First-principles data

We ran PBEsol on a neutral N vacancy in Co2N in Pbcn (24-atom cell, N-rich) and found that its formation enthalpy is 0.94 eV.

We ran RS-DDH on the point defect Ni<sub>Li</sub> in Na<sub>2</sub>Li<sub>2</sub>SrP<sub>2</sub> in R-3m (1-in-14 replacement) (remark: doubtful) and found that its calculated width of the largest electronic gap close to E<sub>F</sub> is 1.787 eV and its calculated gap between the highest occupied and lowest unoccupied levels is 1.787 eV.

We ran MACE-MPA-0 (machine-learned potential) on KScTi<sub>2</sub>O<sub>6</sub> in C2/c and found that its isotropic shear modulus μ (Hill approximation) is 23.78 GPa, its Young's modulus (Voigt–Reuss–Hill average) is 62.91 GPa, its Voigt-Reuss-Hill Poisson ratio ν<sub>VRH</sub> is 0.323, its longitudinal wave velocity of the polycrystalline aggregate is 5.667 km/s, its isotropic aggregate V<sub>S</sub> is 2.899 km/s and its Debye characteristic temperature from elastic data is 382.2 K.

When the neutral point defect V<sub>Bi</sub> (6-fold site) in graţianite (MnBi<sub>2</sub>S<sub>4</sub>) (28-atom supercell) is calculated with PBEsol (remark: not the ground state), the calculated gap between the highest occupied and lowest unoccupied levels is 0.000 eV.

We ran PBEsol on a (100) film of MnCo4Ni4 (about 11 Å thick (on the ordered crystal's own axes), with Pd for the outermost Ni) and found that its nearest-neighbor distance averaged over all atoms is 2.395 Å, its vertical distance between the top and bottom atoms is 10.28 Å and its nearest-neighbour separation between a substitutional atom and the host film is 2.418 Å.

When the (100) surface of PtIn5 in P21/m (4.2 Å film) is calculated with r2SCAN, the surface formation energy is 0.63 J m⁻².

When In<sub>4</sub>Hf<sub>3</sub>O<sub>12</sub> in P1 is calculated with HSE06, the optical transition energy (median) is 10.22 eV.

We ran r2SCAN on the point defect Li<sub>Mo</sub> in A15 Mo<sub>3</sub>Ge in Pm-3n (1-in-24 replacement) and found that its length of lattice vector a is 4.932 Å, its avg. dopant–NN distance (14 neighbors) is 2.846 Å and its change in average atomic volume is -0.495 %.

We ran r2SCAN on the (11-20) surface plane of Y<sub>3</sub>C<sub>2</sub> in P-3m1 (3.6 Å slab) and found that its surface formation energy is 1.29 J m⁻².

When La2MnIr3P4 in P-4m2 is calculated with PBEsol, the near-Fermi-level density of states (DOS, window half-width ≈ 0.4 eV) is 0.531 states/eV per atom.

When ZrSn<sub>3</sub>Se<sub>6</sub>Te<sub>2</sub> in P1 is calculated with rev-vdW-DF2 (remark: doubtful: the cells may differ in a second way, such as a distortion that only some of them made, so their differences needn't come from the stated change), the near-Fermi-level density of states (DOS, window half-width ≈ 0.4 eV) is 0.461 states/eV per atom.

We ran r2SCAN+D3(BJ)-ATM on the point defect Br<sub>O</sub> (site 4 of 8) in SiO<sub>2</sub> (silicon(IV) oxide) in C2/m (1-in-24 replacement) (remark: doubtful: it includes the strain energy of another functional's geometry) and found that its substitutional energy is 5.92 eV.